Task: estimate the r2SCAN result for Ti2ReGa2 (P4/mbm).
Answer: calculated energy band gap 0.00 eV

Q: What does rVV10 give for cubic ordered Mg0.5Zn0.5Pt3 (Fm-3m)?
A: The calculated energy band gap is 0.00 eV.

Task: estimate the HSE06+D3 result for monoclinic Se2S (P21) (external pressure of 4 GPa).
Answer: calculated energy band gap 2.08 eV

Q: What does HSE06 give for zeta-Zn13Fe?
A: The calculated energy band gap is 0.00 eV.

Q: What does r2SCAN give for cubic CrCaF6 (Fm-3m) (lattice parameters set to CaTiF6 values)?
A: The calculated energy band gap is 0.00 eV.

Q: What does HISS give for triclinic C20H16 (P-1) (external pressure of 1.5 GPa)?
A: The calculated energy band gap is 3.96 eV.

Q: What does HSE06 give for tetragonal Ni4PtCo2Mn (P4/mmm)?
A: The calculated energy band gap is 0.00 eV.

Q: What does HISS give for rhombohedral Al4PtCoRh2 (R-3m) ((0001) plane strained biaxially by +2%, remaining dimensions unchanged)?
A: The calculated energy band gap is 0.00 eV.

Q: What does DD-RSH-CAM give for IrSbP (P21/c)?
A: The calculated energy band gap is 1.30 eV.

Task: estimate the LDA result for trigonal SnReS2Se2 (P-3m1).
Answer: calculated energy band gap 0.00 eV

Q: What does HISS give for Sn2MnSe3S3 (Cm) (+0.5% biaxial strain in the (001) plane)?
A: The calculated energy band gap is 0.21 eV.

Q: What does GW (G₀W₀@HSE06) give for Sb7O5F11 (C2) (at 5 GPa)?
A: The calculated energy band gap is 5.78 eV.

Q: What does HSE12s give for monoclinic ordered HfSSe0.5Te0.5 (Pm)?
A: The calculated energy band gap is 0.46 eV.

Task: estimate the OFR2 result for Mg2Ga (P-62c) (at 2 GPa).
Answer: calculated energy band gap 0.00 eV

Task: estimate the HSE06 result for rhombohedral B2AsSb (R3m).
Answer: calculated energy band gap 1.21 eV

Q: What does BEEF-vdW give for CoNiCl6 (R-3m)?
A: The calculated energy band gap is 0.00 eV.

Q: What does LDA give for trigonal PbCa2Cl6 (P-31m) (ordered, space group P-31m, 33% unlike pairs)?
A: The calculated energy band gap is 3.32 eV.

Task: estimate the LAK result for rhombohedral Al2In3N2P3 (R3m) ((0001) in-plane biaxial strain of -2%).
Answer: calculated energy band gap 0.00 eV

Q: What does HSE06 give for cubic PbNiTi (F-43m) (lattice parameters set to TiPtPb values)?
A: The calculated energy band gap is 0.40 eV.

Q: What does M06-2X give for monoclinic Al2Ga4AsSb5 (C2) ((001) in-plane biaxial strain of -0.5%)?
A: The calculated energy band gap is 3.35 eV.

Task: estimate the HSE06 result for monoclinic SnPd2Ag3 (C2) (external pressure of 10 GPa).
Answer: calculated energy band gap 0.00 eV

Q: What does PBEsol give for rhombohedral Ga2Cu3Pt2 (R3m) (uniaxial strain ∥ [0001]: +3%)?
A: The calculated energy band gap is 0.00 eV.

Q: What does HSE06 give for trigonal Tl2TaTi3C2 (P3m1) (external pressure of 6 GPa)?
A: The calculated energy band gap is 0.00 eV.

Q: What does GW (G₀W₀@r2SCAN) give for monoclinic C4H10F4GeS2 (P21/c)?
A: The calculated energy band gap is 7.72 eV.